First-principles data

Task: estimate the PBEsol on rescaled r2SCAN geometries result for a pair of substitutional Al and Mn atoms on the Cu sublattice of Cu (Fm-3m) (108-site supercell) (remark: not checked against measurements; only an order of magnitude, with no vibrational entropy).
Answer: log₁₀ K_pair at 100 °C (dilute-limit equilibrium ratio of pair concentration to the product of isolated-solute concentrations, all per host atom) 1.7 and log₁₀ K_pair at 400 °C (dilute-limit equilibrium ratio of pair concentration to the product of isolated-solute concentrations, all per host atom) 1.6

Task: estimate the PBEsol on rescaled r2SCAN geometries result for a pair of oxygen interstitials in Al (Fm-3m) (108-site supercell) (remark: not checked against measurements; takes r2SCAN's k-mesh correction, which is too large for this functional; only an order of magnitude, with no vibrational entropy).
Answer: log₁₀ K_pair at 100 °C (dilute-limit equilibrium ratio of pair concentration to the product of isolated-solute concentrations, all per host atom) 4.3 and log₁₀ K_pair at 400 °C (dilute-limit equilibrium ratio of pair concentration to the product of isolated-solute concentrations, all per host atom) 2.6